Simulation summary

With LDA, we obtain for ClFeP (space group Pmn21) an electron effective mass of 0.67 m_e.
Calculations on cuprite Cu2O ((001) biaxial strain, ε = +2.4%) with MS2 yield an electron effective mass of 0.97 m_e. As measured, unstrained Cu2O (Pn-3m) has an electron mass of 0.96 m_e.
With rSCAN, we obtain for HfZr2GeO8 (space group P2/m) an electron effective mass of 0.66 m_e.
With PBEsol, we obtain for AlNbO6Sr2 (space group P4/mmm) (remark: doubtful) an electron effective mass of 0.40 m_e.
With rVV10, we obtain for ordered W0.5Mo0.5Te1.25S0.25Se0.5 (space group Cm) ((100) biaxial strain, ε = -2.4%) (remark: doubtful) an electron effective mass of 0.49 m_e.
Calculations on Al2GaLaO6 (space group R3) with PBE yield an electron effective mass of 0.37 m_e.
With PBE+D3(BJ), we obtain for Mo4SSe7 (space group P3m1) (-1.5% biaxial strain in the (0001) plane) an electron effective mass of 0.53 m_e.
Calculations on O6SnSr2Zr (space group P4/m) ((001) biaxial strain, ε = +1%) with PBE yield an electron effective mass of 0.42 m_e.
Calculations on LuO3Y (space group P3m1) ((0001) biaxial strain, ε = +1.5%) with LAK (remark: doubtful) yield an electron effective mass of 0.87 m_e.
Calculations on ordered W0.5Mo0.5S0.75Se1.25 (space group P3m1) ((0001) biaxial strain, ε = -1%) with GLLB-SC yield an electron effective mass of 0.56 m_e.
With PBEsol+D3(BJ), we obtain for beta-N4Si3 (space group P63/m) (-2% strain applied along the [1-100] axis) an electron effective mass of 0.49 m_e. As measured, N4Si3 (amorphous) has an electron mass of 0.5 m_e (film, approximate value).
With vdW-DF2, we obtain for ordered GaTe0.25Se0.25S0.5 (space group P3m1) ((0001) biaxial strain, ε = -0.8%) (remark: doubtful: the gap is so narrow that the bands may be inverted) an electron effective mass of 0.14 m_e.
With PBE, we obtain for Ba2O6ScTa (space group Pmm2) (+1.5% strain applied along the [100] axis) (remark: doubtful) an electron effective mass of 0.54 m_e.
Calculations on Y2TaNbO8 (space group C2) (+2.4% biaxial strain in the (010) plane) with PBE (remark: doubtful) yield an electron effective mass of 3.42 m_e.
With r2SCAN+rVV10, we obtain for Lu2Mn2O7 (space group Fd-3m) an electron effective mass of 0.99 m_e.
Calculations on Pb2SSe (space group P3m1) with PBEsol yield an electron effective mass of 0.28 m_e.
Calculations on AlLuO3 (space group P63/mmc) with PBE yield an electron effective mass of 0.37 m_e.
With PBEsol, we obtain for cubic HfO3Pb (space group Pm-3m) (at 4 GPa) an electron effective mass of 0.26 m_e.
With mBJ, we obtain for Cd2SO4 (space group P2/c) an electron effective mass of 0.46 m_e.
Calculations on Br2F2Sn (space group Cmmm) (+2.4% equibiaxial strain in (010), other strain components zero) with LDA yield an electron effective mass of 0.42 m_e.
Calculations on GeO6SiZr (space group P2) with LDA yield an electron effective mass of 0.76 m_e.
With WC, we obtain for Ge3Si3N8 (space group R-3m) an electron effective mass of 0.32 m_e.
Calculations on an atomically thin sheet of GeSe with PBEsol (remark: doubtful) yield an electron effective mass of 0.12 m_e.
Calculations on Ga2B2N3As (space group Pmm2) with rVV10 yield an electron effective mass of 0.35 m_e.
With r2SCAN+D3(BJ), we obtain for ordered AlSe0.75S0.25 (space group P3m1) an electron effective mass of 0.49 m_e.
With TPSS, we obtain for H2Mg2O5Si (space group Imm2) an electron effective mass of 0.47 m_e.
With PBE, we obtain for ordered LiTa0.5Nb0.5Se3 (space group R3) an electron effective mass of 0.34 m_e.
Calculations on B1 BrNa (-3.6% equibiaxial strain in (001), other strain components zero) with AM05 yield an electron effective mass of 0.31 m_e.
Calculations on La3ScO6 (space group P3m1) (on the lattice of La3YO6) with PBE yield an electron effective mass of 1.53 m_e.
With PBE+D3(BJ), we obtain for Sb2SSeI2 (space group Pmn21) (+2.4% uniaxial strain along [010], other dimensions held) an electron effective mass of 0.32 m_e.
With LDA, we obtain for GaIn2P3 (space group Cc) an electron effective mass of 0.07 m_e.
With PBEsol, we obtain for B2CdO6Zr (space group R-3) an electron effective mass of 0.65 m_e.